AgBi2PdO6 (R3) | r²SCAN | magnetisation μ0M 0.079 T | spin polarization P at the Fermi energy 2 %
Ca2EuSbBr3 (P4/mmm) | r2SCAN+rVV10 shifted to the HSE06 gap | refractive index perpendicular to the c axis at 589 nm 2.11 | refractive index n in the crystallographic c direction at λ = 589 nm 2.14
Li6BiP (R-3m) | r²SCAN | electron mass m* in the basal (ab) plane 0.40 m_e | effective electron mass in the c direction 0.35 m_e
Ti3Nb2B6 (Cmmm) | r²SCAN | plasma frequency ωp 4.13 eV | RMS Fermi velocity 4.71 ×10⁵ m/s | electrical resistivity times electron MFP 14.6 ×10⁻¹⁶ Ω m² | lowest plasma frequency ωp 2.97 eV | largest intraband plasma frequency 5.31 eV | electrical resistivity times electron mean free path (ρ·λ) for transport along the best axis 8.87 ×10⁻¹⁶ Ω m²